Computed values

gas-phase reaction Al(CH3)3 + Si(NH2)4 → Al(CH3)2(NH2) + Si(CH3)(NH2)3, second reactant: a molecular model of an amino group; surface modeled: silicon nitride; ωB97M-V//ωB97X-D3(BJ) (remark: not checked against measurements); activation enthalpy at 298 K (from separated reactants, singlet path) 29.2 kJ/mol
the gas-phase reaction InI3 + H2O → InI2(OH) + HI; ωB97M-V (remark: not checked against measurements; the saddle lies below the separated products; the barrier from the reactants' complex may be much higher); activation enthalpy at 298 K (one step, from separated reactants) 79.6 kJ/mol; Gibbs energy of activation at 298 K and 1 bar (one step, from separated reactants) 117 kJ/mol; Gibbs energy of activation at 500 K and 1 bar (one step, from separated reactants) 143 kJ/mol; Gibbs energy of activation at 700 K and 1 bar (one step, from separated reactants) 169 kJ/mol; activation entropy at 298 K and 1 bar (one step, from separated reactants) -125 J/(mol K)
gas-phase reaction SiH3I → SiH2 + HI; optB88-vdW//PBE0-D3(BJ) (remark: the same calculation in ωB97M-V missed its lab check on main-group barriers; the saddle lies below the separated products); activation enthalpy at 298 K (one step) 264.6 kJ/mol
the gas-phase reaction SiMe3(OMe) + H2O → SiMe3(OH) + MeOH; CCSD(T)//PBE0-D3(BJ) (remark: not checked against measurements; the barrier from the reactants' complex may be much higher); activation enthalpy at 298 K (one step, from separated reactants) 125.6 kJ/mol
gas-phase reaction Ge(iBu)Cl3 → GeHCl3 + Me2C=CH2; r2SCAN-D4//PBE0-D3(BJ) (remark: not checked against measurements); activation enthalpy at 298 K (one step) 278.1 kJ/mol
the gas-phase reaction Sn(iPr)(NMe2)3 + H2O → Sn(NMe2)3(OH) + C3H8; r2SCAN-D4//PBE0-D3(BJ) (remark: not checked against measurements; the barrier from the reactants' complex may be much higher); activation enthalpy at 298 K (one step, from separated reactants) 114.8 kJ/mol
gas-phase reaction Zr(N(CH3)2)4 → Zr(CH3NCH2)(N(CH3)2)2 + HN(CH3)2; rev-vdW-DF2//PBE0-D3(BJ) (remark: the same calculation in ωB97M-V missed its lab check on main-group barriers; the saddle lies below the separated products); activation enthalpy at 298 K (one step) 130.3 kJ/mol
gas-phase reaction Sb(NMe2)3 + HF → SbF(NMe2)2 + HNMe2; ωB97M(2)//PBE0-D3(BJ) (remark: not checked against measurements; the reactants first form a complex; the barrier from the reactants' complex may be much higher); activation enthalpy at 298 K (one step, from separated reactants) -39.4 kJ/mol
the gas-phase reaction Sn(NHMe)4 → SnH(NHMe)3 + HN=CH2; r2SCAN-D4//PBE0-D3(BJ) (remark: not checked against measurements); activation enthalpy at 298 K (one step) 207.7 kJ/mol
gas-phase reaction Ir(acac)3 + HF → IrF(acac)2 + Hacac, acac: acetylacetonato; ωB97M-V//PBE0-D3(BJ) (remark: not checked against measurements; the saddle lies below the separated products; the barrier from the reactants' complex may be much higher); activation enthalpy at 298 K (one step, from separated reactants) 107.1 kJ/mol; Gibbs energy of activation at 298 K and 1 bar (one step, from separated reactants) 145 kJ/mol; Gibbs energy of activation at 500 K and 1 bar (one step, from separated reactants) 172 kJ/mol; Gibbs energy of activation at 700 K and 1 bar (one step, from separated reactants) 199 kJ/mol
gas-phase reaction SiH3OCH(CH3)2 → SiHOCH(CH3)2 + H2; ωB97M-V//PBE0-D3(BJ) (remark: this method missed its lab check on main-group barriers); activation enthalpy at 298 K (one step) 261.9 kJ/mol
gas-phase reaction Al(CH3)3 + Si(OH)(CH3)(OSiH3)2 → Al(OSi(CH3)(OSiH3)2)(CH3)2 + CH4, second reactant: a molecular model of a silanol beside a methyl; surface modeled: a low-k organosilicate; PW6B95-D3(BJ)//ωB97X-D3(BJ) (remark: not checked against measurements); activation enthalpy at 298 K (from separated reactants, singlet path) -37.8 kJ/mol
the gas-phase insertion SiH2Cl2 + SiCl2 → SiHCl2SiHCl2; r2SCAN-D4//ωB97X-D3(BJ) (remark: the same calculation in ωB97M-V missed its lab check on activation energies); activation enthalpy at 298 K (from separated reactants, singlet path) 43.1 kJ/mol
the gas-phase reaction Hf(N(CH3)2)3Cp + C6H5OH → Hf(OC6H5)(N(CH3)2)3 + CpH, second reactant: a molecular model of a phenolic hydroxyl; surface modeled: an oxidised carbon mask, or a resist; PW6B95-D3(BJ)//ωB97X-D3(BJ) (remark: not checked against measurements); activation enthalpy at 298 K (from separated reactants, singlet path) 51.9 kJ/mol
the gas-phase reaction Ta(NEt2)5 + HF → TaF(NEt2)4 + HNEt2; PBE0-D3(BJ) (remark: not checked against measurements; the barrier from the reactants' complex may be much higher); activation enthalpy at 298 K (one step, from separated reactants) -1.4 kJ/mol; activation entropy at 298 K and 1 bar (one step, from separated reactants) -155 J/(mol K)
gas-phase reaction HN(CH3)2 + SiF(OSiH3)3 → HF + Si(OSiH3)3(N(CH3)2), second reactant: a molecular model of a fluoride; surface modeled: silica; PW6B95-D3(BJ)//ωB97X-D3(BJ) (remark: not checked against measurements; the saddle lies below the separated products); activation enthalpy at 298 K (from separated reactants, singlet path) 57.3 kJ/mol
the gas-phase reaction GeCl3(O2CH) → GeHCl3 + CO2; ωB97M(2)//PBE0-D3(BJ) (remark: not checked against measurements); activation enthalpy at 298 K (one step) 208.5 kJ/mol
formation of NiCl and HCl from NiCl2 and a free H atom via gas-phase abstraction; r2SCAN-D4//ωB97X-D3(BJ) (remark: the same calculation in ωB97M-V missed its lab check on activation energies; the saddle lies below the separated products); activation enthalpy at 298 K (from separated reactants, doublet path) -162.0 kJ/mol
gas-phase reaction GaCp + H2O → Ga(OH) + CpH; PBE0-D3(BJ) (remark: not checked against measurements; the barrier from the reactants' complex may be much higher); activation enthalpy at 298 K (one step, from separated reactants) 61.1 kJ/mol; activation entropy at 298 K and 1 bar (one step, from separated reactants) -130 J/(mol K)
gas-phase insertion pathway from SiHCl3 + SiF2 to SiHF2SiCl3; PBE0-D3(BJ)//ωB97X-D3(BJ) (remark: the same calculation in ωB97M-V missed its lab check on activation energies); activation enthalpy at 298 K (from separated reactants, singlet path) 93.6 kJ/mol
gas-phase reaction Zn(NEt2)2 + H2S → Zn(NEt2)(SH) + HNEt2; ωB97M-V//PBE0-D3(BJ) (remark: not checked against measurements; the reactants first form a complex; the barrier from the reactants' complex may be much higher); activation enthalpy at 298 K (one step, from separated reactants) -1.9 kJ/mol; Gibbs energy of activation at 298 K and 1 bar (one step, from separated reactants) 42 kJ/mol; Gibbs energy of activation at 500 K and 1 bar (one step, from separated reactants) 74 kJ/mol; Gibbs energy of activation at 700 K and 1 bar (one step, from separated reactants) 105 kJ/mol
gas-phase reaction Zr(NMe2)4 + NH3 → Zr(NH2)(NMe2)3 + HNMe2; CCSD(T)//PBE0-D3(BJ) (remark: not checked against measurements; the saddle lies below the separated products; the barrier from the reactants' complex may be much higher); activation enthalpy at 298 K (one step, from separated reactants) 8.0 kJ/mol
the gas-phase ligand exchange Ti(CH3)Cl3 + SiH2Cl2 → TiCl4 + SiH2ClCH3; PW6B95-D3(BJ)//ωB97X-D3(BJ) (remark: not checked against measurements); activation enthalpy at 298 K (from separated reactants, singlet path) 91.2 kJ/mol
the gas-phase reaction B(OtBu)3 + H2S → B(OtBu)2(SH) + tBuOH; CCSD(T)//PBE0-D3(BJ) (remark: not checked against measurements; the barrier from the reactants' complex may be much higher); activation enthalpy at 298 K (one step, from separated reactants) 122.6 kJ/mol
gas-phase reaction Y(NEt2)3 + NH3 → Y(NH2)(NEt2)2 + HNEt2; ωB97M(2)//PBE0-D3(BJ) (remark: not checked against measurements; the saddle lies below the separated products; the reactants first form a complex; the barrier from the reactants' complex may be much higher); activation enthalpy at 298 K (one step, from separated reactants) -51.9 kJ/mol
the gas-phase addition MoOCl3 + SiH4 → MoH(SiH3O)Cl3; r2SCAN-D4//ωB97X-D3(BJ) (remark: not checked against measurements); activation enthalpy at 298 K (from separated reactants, doublet path) 61.0 kJ/mol
gas-phase reaction AsH2(iBu) → AsH3 + Me2C=CH2; ωB97M(2)//PBE0-D3(BJ) (remark: not checked against measurements); activation enthalpy at 298 K (one step) 269.0 kJ/mol
the gas-phase reaction Hf(CH3)2Cp2 + SiCl(OSiH3)3 → Hf(CH3)Cp2Cl + Si(CH3)(OSiH3)3, second reactant: a molecular model of a chloride; surface modeled: silica; PBE0-D3(BJ)//ωB97X-D3(BJ) (remark: not checked against measurements; part of the path wasn't followed, so the barrier may be higher); activation enthalpy at 298 K (from separated reactants, singlet path) 96.8 kJ/mol
gas-phase reaction V(OMe)4 → VH(OMe)3 + HCHO; ωB97M(2)//PBE0-D3(BJ) (remark: not checked against measurements; the saddle lies below the separated products); activation enthalpy at 298 K (one step) 217.8 kJ/mol
gas-phase reaction Ti(C5Me5)(OMe)3 + HF → TiF(OMe)3 + C5Me5H; PBE0-D3(BJ) (remark: not checked against measurements; the barrier from the reactants' complex may be much higher); activation enthalpy at 298 K (one step, from separated reactants) 68.7 kJ/mol; activation entropy at 298 K and 1 bar (one step, from separated reactants) -143 J/(mol K)
the gas-phase reaction AlHMe2 + NH3 → AlHMe(NH2) + CH4; r2SCAN-D4//PBE0-D3(BJ) (remark: not checked against measurements; the barrier from the reactants' complex may be much higher); activation enthalpy at 298 K (one step, from separated reactants) -4.5 kJ/mol
formation of SiH2Cl and HCl from SiH2Cl2 and a free H atom via gas-phase abstraction; PW6B95-D3(BJ)//ωB97X-D3(BJ) (remark: the same calculation in ωB97M-V missed its lab check on activation energies; part of the path wasn't followed, so the barrier may be higher); activation enthalpy at 298 K (from separated reactants, doublet path) 40.4 kJ/mol